| Compound | Symmetry | Case | Functional | Result |
|---|---|---|---|---|
| Pd$_2$Pt$_6$Si | Immm | [010] axis strained uniaxially by -1.5% | PET-MAD-S 1.6 (machine-learned potential) | strain-induced change in total energy 1.389 meV atom⁻¹; uniaxial tensile stress (negative in compression) -2.124 GPa |
| Cu$_2$HgPbS$_3$Se | P1 | P1 site ordering, fraction of unlike pairs = 67% | vdW-DF2 | theoretical electronic band gap 0.00 eV |
| Ca$_2$MgCo$_2$ | Immm | same cell size and shape as Ca$_2$MgRh$_2$ | DFT-r2SCAN | magnetic moment 0.52 μB/atom |
| AgBiSiSe$_4$ | P1 | - | DFT-PBEsol | energy relative to the I$\bar{4}$ ordering -3.395 meV atom⁻¹ |
| ordered BiSbTe$_{1.5}$S$_{1.5}$ | Pm | - | PET-MAD-S 1.6+D3(BJ) (machine-learned potential) | lowest zone-centre optic mode frequency (negative when imaginary) -52.89 1/cm |
| Mg2Sn2Se3Te | Amm2 | - | DFT (LDA) | average DOS within approximately ±0.2 eV of the Fermi level 0.048 states/eV per atom |
| Mg$_2$Cd$_3$InCu$_2$ | C222 | - | vdW-DF-C09 | theoretical electronic band gap 0.00 eV |
| Fe$_3$As$_2$O$_8$ | P$\bar{1}$ | - | DFT-PBEsol | lowest zone-centre optic mode frequency (negative when imaginary) -29.35 1/cm |